First-principles data

C19H15OP (P-1) by r²SCAN+rVV10 -> shortest C–H distance 1.08 Å, shortest C–O distance 1.22 Å, distance between nearest carbon atoms 1.38 Å, shortest C–P distance 1.83 Å
monoclinic C7H3Cl2N (C2/m, monoclinic) by r²SCAN+rVV10 -> shortest C–H distance 1.08 Å, shortest C–N distance 1.16 Å, distance between nearest carbon atoms 1.38 Å, shortest C–Cl distance 1.72 Å